Calculated properties

[HSE06+D3(BJ)] PdZrWSe6 [No. 8], freestanding sheet, 1 layer (remark: doubtful: it includes the strain energy of another functional's geometry): energy of formation = -0.5 eV/atom
[HSE12s] IrRh4Al5 [No. 123]: density of states within about 0.4 eV of the Fermi level = 0.215 states/eV per atom
[r²SCAN] ε-TaN [No. 189], (10-10) face, 16.5 Å film: surface energy = 2.9 J/m2
[HSE06] Ba2Se3 [No. 36]: lattice constant a = 8.585 Å, lattice constant b = 9.188 Å, lattice constant c = 8.471 Å
[HSE06] FeIr3 [No. 221]: density of states within about 0.4 eV of the Fermi level = 0.627 states/eV per atom, spin polarisation near the Fermi level = 1.74 %, largest spin moment on one atom = 3.638 μB
[optB88-vdW] Hf6TiC7 [No. 166]: density of states within about 0.4 eV of the Fermi level = 0.143 states/eV per atom
[PBEsol] Cs2KIrF6 [No. 225]: energy of formation = -2.3 eV/atom
[PBEsol] Ti4C2SbP [P-6m2], Sn substituting for Sb, 1 in 4: density of states within about 0.4 eV of the Fermi level = 0.448 states/eV per atom
[BEEF-vdW] Sr2ZnIn2 [No. 12], neutral V(In) defect (next to 2 Zn), 30-atom cell: density of states within about 0.4 eV of the Fermi level = 0.690 states/eV per atom
[PBEsol] TiNbMnRu [No. 216], (1 1 0) face, 4.3 Å film: calculated band gap = 0.0 eV
[r²SCAN] SrMg2Rh2 [P4/mbm], (100) surface, 11.6 Å film: mean distance to the nearest neighbour = 2.682 Å, distance between the film's outermost nuclei = 9.825 Å, shortest distance between two atoms = 2.569 Å
[PET-OMat-S (machine-learned potential)] Zr3S [No. 82]: bulk modulus = 114 GPa
[vdW-DF-cx] La5Ga2 [No. 15], (0 0 1) face, 8.7 Å film: calculated band gap = 0.0 eV
[CAM-B3LYP] wolframite-type ScTaO4 [P2/c], H substituting for O (next to 2 Sc and 1 Ta), 1 in 16: calculated gap between filled and empty levels = 4.820 eV, net spin moment of the cell = 1 μB
[rev-vdW-DF2] HfMoSi4 [P4/mmm]: density of states within about 0.4 eV of the Fermi level = 0.285 states/eV per atom
[HSE06] CuNiIrS4 [No. 74], Mn(Ni) defect, 1 in 4 (remark: doubtful: it includes the strain energy of another functional's geometry): substitution energy = -0.8 eV
[HSE06] ZrVTe4, sheet (remark: doubtful: this k-mesh is coarse for a metal): work function = 5.3 eV
[r²SCAN] Sc4Rh2CuZn [No. 166], neutral V(Zn) defect, 32-atom cell: mean outward shift of the defect site's first shell of neighbours = -0.071 Å, largest shift of a host atom = 0.079 Å
[HISS] Zr3Ti2TaN6 [No. 12], (0 1 0) face, 4.7 Å film: density of states within about 0.2 eV of the Fermi level = 0.420 states/eV per atom
[HSE06] ZrCuSn [P31m], neutral Cu-on-Zr antisite, 27-atom cell: density of states within about 0.4 eV of the Fermi level = 0.324 states/eV per atom
[HSE06] W2Si [Fddd], Ga substituting for Si, 1 in 12: substitution energy = 1.3 eV
[BEEF-vdW] La2RuZn3 [No. 166], neutral V(Zn) defect, 24-atom cell: density of states within about 0.4 eV of the Fermi level = 0.825 states/eV per atom
[HSE06] Cs2TlMnCl6, slab cut parallel to the (110) plane, about 8 Å thick (on the ordered crystal's own axes): electron affinity = 5.3 eV
[r²SCAN] SrTiPt2Al [I-4m2], neutral Sr vacancy, 25-atom cell, from the pure elements: defect formation energy = 3.3 eV
[PBEsol] La2NiGa8 [No. 65], Sc(La) defect, 1 in 6: density of states within about 0.4 eV of the Fermi level = 0.421 states/eV per atom
[AM05] La4N2Se3 [No. 15], Sb(Se) defect (14-fold site), 1 in 12 (remark: doubtful: it includes the strain energy of another functional's geometry): substitution energy = 3.4 eV
[PET-OMAD-S (machine-learned potential)] Ti3Mo [No. 74] (remark: without LO-TO splitting): top optical phonon = 259 cm-1
[HSE06] Ba3As2P [No. 189], neutral O(i) defect, 36-atom cell: calculated widest gap near the Fermi level = 0.913 eV, calculated gap between filled and empty levels = 0.913 eV
[r²SCAN] Sr2RuZnO6 [C2/m]: density of states within about 0.4 eV of the Fermi level = 0.327 states/eV per atom, spin polarisation near the Fermi level = 96.21 %, largest spin moment on one atom = 1.210 μB
[r²SCAN+rVV10] Cr8Rh [No. 139]: density of states within about 0.2 eV of the Fermi level = 0.907 states/eV per atom
[HSE06] AuInTe2 [I-42m]: lattice constant a = 6.305 Å, lattice constant c = 14.30 Å, density = 6.623 g/cm³, mean distance to the nearest neighbour = 2.650 Å, shortest distance between two atoms = 2.583 Å
[HSE12] NbPd2, slab cut parallel to the (010) plane, about 10 Å thick, with Pt for the outermost Pd: density of states within about 0.2 eV of the Fermi level = 0.513 states/eV per atom